DFT results

[r2SCAN meta-GGA] hexagonal Au2AgSn (P-6m2, #187): energy of formation = 0.00 eV per atom
[RPBE] rhombohedral VWCO (R3m, #160): energy of formation = -0.62 eV per atom
[r2SCAN meta-GGA] rhombohedral ZrMoSi2 (R-3m, #166): energy of formation = -0.25 eV per atom
[MACE-MPA-0+D3(BJ) (machine-learned potential)] rhombohedral GaBAs2 (R3m, #160): energy of formation = 0.09 eV per atom
[PET-OMat-S (machine-learned potential)] cubic CaAu5 (F-43m, #216): energy of formation = -0.43 eV per atom
[DFT (PBEsol)] rhombohedral InBP2 (R3m, #160): energy of formation = 0.15 eV per atom
[DFT (PBE)] cubic yttrium hexaboride (Pm-3m, #221): energy of formation = -0.40 eV per atom
[PET-MAD-S 1.6 (machine-learned potential)] hexagonal TiZrN2 (P-6m2, #187): energy of formation = -1.88 eV per atom
[DFT-LDA] rhombohedral Al4P3As (R3m, #160): energy of formation = -0.56 eV per atom
[DFT-LDA] hexagonal BeTaSi (P63/mmc, #194): energy of formation = -0.32 eV per atom
[r2SCAN meta-GGA] tetragonal HfRuPtSi2 (I-4m2, #119): energy of formation = -0.83 eV per atom
[DFT (PBE)] MgAl2Se4 (Fd-3m): energy of formation = -0.95 eV per atom
[WC] SiGe (Imm2): energy of formation = 0.12 eV per atom
[DFT (PBEsol)] orthorhombic WTaCSi (Pmm2, #25): energy of formation = -0.09 eV per atom
[PBE+D3(BJ)] LiF (Fm-3m): energy of formation = -3.04 eV per atom [experiment: formation enthalpy -147.45 kcal/mol (single crystal, 298.15 K)]
[DFT (PBE)] tetragonal Nb2MoRu (P4/mmm, #123): energy of formation = -0.23 eV per atom